Crystal, Symmetry, Theory, Result
BaZnIn₂Sn, Imm2, r2SCAN, Zn quadrupolar coupling magnitude 4.40 MHz; highest ν_NQR(Zn) 1.28 MHz; principal EFG component Vzz at the Sn site -14.5 ×10²¹ V/m²; EFG asymmetry (Sn) 0.41
LaMnAl₄, Pmma, r2SCAN, Mn quadrupolar coupling magnitude 22.7 MHz; highest ν_NQR(Mn) 6.77 MHz
BaCu₂Al₂, I4/mmm, r2SCAN, Cu quadrupolar coupling magnitude 7.31 MHz; highest ν_NQR(Cu) 3.65 MHz; principal EFG component Vzz at the Al site -0.33 ×10²¹ V/m²; EFG asymmetry (Al) 0.00; Al quadrupolar coupling magnitude 1.19 MHz; highest ν_NQR(Al) 0.356 MHz
Rb₂BaP₄O₁₂, I4̄, r2SCAN, Ba quadrupolar coupling magnitude 22.6 MHz; highest ν_NQR(Ba) 11.3 MHz; principal EFG component Vzz at the P site -8.17 ×10²¹ V/m²; EFG asymmetry (P) 0.61